| crystal | symmetry | case | functional | density of states within about 0.4 eV of the Fermi energy [states/eV per atom] |
|---|---|---|---|---|
| PdZrF6 | R-3 | neutral Zr vacancy, 32-atom cell | HSE06 | 0.398 |
| rhombohedral Ta₃Ru₄Al | R3̄m | - | HSE06 | 0.559 |